Simulation summary

## rhombohedral ZnMgSiGeO6 in R3, rhombohedral, +1.5% biaxial strain in the (0001) plane
DFT (PBE) results
CBM effective mass: 0.31 m_0

## tetragonal Hf2CaSrO6 in P4/mmm, tetragonal
PBE+U results
CBM effective mass: 0.49 m_0

## orthorhombic Zr2TiPb3O9 in Cmmm, orthorhombic
DFT-LDA results
CBM effective mass: 0.37 m_0

## tetragonal TiHfBaSrO6 in P4/mmm, tetragonal, on the lattice of SrBaHfZrO6
DFT (r2SCAN) results
CBM effective mass: 0.77 m_0

## WO3 in P4/nmm
PW91 results
remark: doubtful
CBM effective mass: 0.25 m_0
experiment: WO3 (P21/c): electron mass = 0.9 m_e (298 K, approximate value)

## tetragonal HgRb2F4 in I4/mmm, tetragonal
DFT (r2SCAN) results
CBM effective mass: 0.63 m_0

## tetragonal CuNaO in I4/mmm, tetragonal, +2% biaxial strain in the (001) plane
DFT-LDA results
CBM effective mass: 0.58 m_0

## rhombohedral TiGa2SrO6 in R32, rhombohedral
DFT (r2SCAN) results
CBM effective mass: 1.15 m_0

## cubic TiSnPb2O6 in Fm-3m, cubic
DFT (PBE) results
CBM effective mass: 0.31 m_0

## monoclinic GeSi2 in Cm, monoclinic, -0.8% uniaxial strain along [010]
DFT (PBE) results
remark: doubtful
CBM effective mass: 0.28 m_0

## Ca2HfO4 in Pbam
DFT (r2SCAN) results
CBM effective mass: 0.68 m_0

## low-cristobalite gallium orthophosphate, +1.6% uniaxial strain along [010], other dimensions held
DFT (PBEsol) results
CBM effective mass: 0.54 m_0

## defect chalcopyrite mercury gallium selenide in I-4, tetragonal, +0.75% uniaxial strain along [001]
DFT (PBE) results
CBM effective mass: 0.11 m_0

## monoclinic Zn3CdSe2Te2 in Pm, monoclinic, +1.2% biaxial strain in the (001) plane
DFT (r2SCAN) results
CBM effective mass: 0.11 m_0

## tetragonal Sn3SrBa2O9 in P4/mmm, tetragonal
vdW-DF-cx results
remark: doubtful: the gap is so narrow that the bands may be inverted
CBM effective mass: 0.11 m_0

## tetragonal trisodium vanadate in I-42m, tetragonal
DFT-LDA results
CBM effective mass: 2.03 m_0